First-principles data

Compound & Symmetry & Case & Functional & Remark & CBM effective mass [m_e] \\
\hline
GaAl₂N₃ & No. 156 & uniaxial [0001] strain of +3%, laterally clamped & PBEsol & - & 0.23 \\
In₂GeSiO₇ & No. 8 & +3% isotropic strain within the (001) plane & PBEsol & - & 0.29 \\
ordered Sc₀.₈₇₅In₀.₁₂₅N & No. 12 & +0.75% [010] uniaxial strain & PBE & - & 0.29 \\
ordered Mo₀.₅W₀.₅SSe & No. 187 & (0001) biaxial strain, ε∥ = +1.5%, ε⊥ = 0 & PBE+D3(BJ) & - & 0.42 \\
Al₆P₅As & No. 156 & - & PBEsol & - & 0.32 \\
WMo3Te8 & Pmm2 & +2% uniaxial strain along [001] & rev-vdW-DF2 & doubtful & 0.51 \\
HfZr₂GeO₈ & No. 8 & - & SCAN & doubtful & 1.01 \\
ordered Cd₀.₂₅Zn₀.₇₅Te & No. 8 & - & revPBE & - & 0.09 \\
dolomite-type MgCdC2O6 & R-3 & - & WC & - & 0.87 \\
ordered Zn₀.₅Cd₀.₅Se & No. 156 & +3.6% isotropic strain within the (0001) plane & LDA+U & - & 0.08 \\
HgInGaTe₄ & No. 82 & - & PBE & - & 0.08 \\
ordered Sc₀.₅Ga₀.₂₅Al₀.₂₅N & No. 160 & - & PBE & - & 0.39 \\